Simulation summary

Calculations on HfZrAu (P4/mmm) with r2SCAN yield an interband ε2 (3 eV) of 18 and an interband ε2 (5 eV) of 9.1.
With r2SCAN, we obtain for LaAg2 (Cmcm) an interband ε2 (0.5 eV) of 20, an interband ε2 (0.75 eV) of 23, an interband ε2 (1 eV) of 38, an interband ε2 (1.25 eV) of 33, an interband ε2 (1.5 eV) of 28 and an interband ε2 (2 eV) of 17.
Calculations on ScRu2Si2 (I4/mmm) with r2SCAN yield an interband ε2 (3 eV) of 12 and an interband ε2 (5 eV) of 9.8.
With r2SCAN, we obtain for N1 Sn1 Ti2 (R3m, #160) an interband ε2 (3 eV) of 13 and an interband ε2 (5 eV) of 12.
Calculations on Cu8 In3 Sn1 (R3m, #160) with r2SCAN yield an interband ε2 (3 eV) of 9.4 and an interband ε2 (5 eV) of 7.0.
Calculations on Pd1 Sr6 Zn5 (Cmmm, #65) with r2SCAN yield an interband ε2 (3 eV) of 5.8 and an interband ε2 (5 eV) of 4.2.
With r2SCAN, we obtain for Cu5 In1 Pd6 (Cmmm, #65) an interband ε2 (0.5 eV) of 22, an interband ε2 (0.75 eV) of 25, an interband ε2 (1 eV) of 36, an interband ε2 (1.25 eV) of 33, an interband ε2 (1.5 eV) of 29 and an interband ε2 (2 eV) of 17.
Calculations on BaPt2Sn (Pmmn) with r2SCAN yield an interband ε2 (0.5 eV) of 36, an interband ε2 (0.75 eV) of 41, an interband ε2 (1 eV) of 37, an interband ε2 (1.25 eV) of 22, an interband ε2 (1.5 eV) of 15 and an interband ε2 (2 eV) of 12.
Calculations on Au3 Hf2 Pt3 (R32, #155) with r2SCAN yield an interband ε2 (3 eV) of 17 and an interband ε2 (5 eV) of 12.
Calculations on S4 Ta1 W1 (Cmm2, #35) with r2SCAN+rVV10 yield an interband ε2 (0.5 eV) of 26, an interband ε2 (0.75 eV) of 10, an interband ε2 (1 eV) of 3.5, an interband ε2 (1.25 eV) of 0.93, an interband ε2 (1.5 eV) of 0.55 and an interband ε2 (2 eV) of 0.41.
With r2SCAN, we obtain for P2 Ti1 V1 (P-3m1, #164) an interband ε2 (0.5 eV) of 48, an interband ε2 (0.75 eV) of 39, an interband ε2 (1 eV) of 35, an interband ε2 (1.25 eV) of 26, an interband ε2 (1.5 eV) of 20 and an interband ε2 (2 eV) of 17.
Calculations on Ga1 Mg1 Pd2 Zn1 (P2<sub>1</sub>/m, #11) with r2SCAN yield an interband ε2 (0.5 eV) of 50, an interband ε2 (0.75 eV) of 34, an interband ε2 (1 eV) of 31, an interband ε2 (1.25 eV) of 25, an interband ε2 (1.5 eV) of 17 and an interband ε2 (2 eV) of 11.